Simulation summary

[r²SCAN] iron solute at the Σ11[1-10](113) symmetrical tilt grain boundary in face-centered cubic copper, substituting for Cu 2.2 Å from the boundary plane, one solute atom per 0.85 nm² (remark: this method missed its lab check): segregation energy from a substitutional site in bulk Cu (negative if bound) = -0.03 eV